First-principles data

Within LAK on r2SCAN geometries, a Ga atom (bonded to 5 O; to 4 O without the defect; 3.49 Å from the defect) at an O vacancy (charge +2; the missing O was bonded to 2 Ga and 1 Zn; nearest metals Ga at 1.9 Å, Zn at 2.6 Å, Ga at 2.6 Å, Ga at 3.3 Å and Zn at 3.4 Å) in amorphous In-Ga-Zn oxide (In:Ga:Zn = 1:3:2) (remark: such values missed their lab check; a learned potential made the glass) is found to have a NQCC C_Q for Ga-71 of -8.8 MHz.